Simulation summary

At the r2SCAN level, AlN in the flat-layer P6_3/mmc-type hexagonal structure (planarity imposed), with Ca on 16.7% and Zr on 16.7% of cation sites (in-plane lattice fixed to that of wurtzite (0001) at 0% biaxial strain, one Al<sub>32</sub>Ca<sub>8</sub>Zr<sub>8</sub>N<sub>48</sub> special quasirandom structure) (remark: not checked against measurements) shows an energy relative to the wurtzite film of 315.4 meV per formula unit.

According to LDA, layered hexagonal (held flat) AlN with Ca on 8.33% of the cation sites and Ti on 8.33% of the cation sites (clamped to the wurtzite phase's (0001) plane at -1% biaxial strain, one quasi-random Al40Ca4Ti4N48 cell) (remark: not checked against measurements) has an energy relative to the wurtzite film of 401.1 meV per formula unit.

At the r2SCAN level, layered hexagonal (held flat) AlN with Ca on 8.33% of the cation sites and Hf on 8.33% of the cation sites (clamped to the wurtzite phase's (0001) plane at +2% biaxial strain, one quasi-random Al40Ca4Hf4N48 cell) (remark: not checked against measurements) shows an energy relative to the wurtzite film of 243.8 meV per formula unit.

According to r2SCAN+rVV10, AlN in the flat-layer P6_3/mmc-type hexagonal structure (planarity imposed), with Zn on 16.7% and Zr on 16.7% of cation sites (in-plane lattice fixed to that of wurtzite (0001) at +3% biaxial strain, one Al<sub>32</sub>Zn<sub>8</sub>Zr<sub>8</sub>N<sub>48</sub> special quasirandom structure) (remark: not checked against measurements) has an energy relative to the wurtzite film of 149.9 meV per formula unit.

At the HSE06 on r2SCAN+rVV10 geometries level, layered hexagonal (held flat) GaN with Zn on 16.7% of the cation sites and Zr on 16.7% of the cation sites (clamped to the wurtzite phase's (0001) plane at 0% biaxial strain, one quasi-random Ga32Zn8Zr8N48 cell) (remark: not checked against measurements) shows an energy relative to the wurtzite film of 365.8 meV per formula unit.